First-principles data

With r²SCAN, we obtain for Ca2YN2 [P-3m1] a theoretical density of 3.28 g cm⁻³, an energy above the convex hull of competing phases of 12 meV per atom, a cohesive energy of 4.88 eV per atom and a DOS at the Fermi level of 0.15 per eV per atom. Calculations on Rb2K2Nb2O7 [P-3m1] with HSE06 yield a theoretical E_g (direct) of 4.47 eV.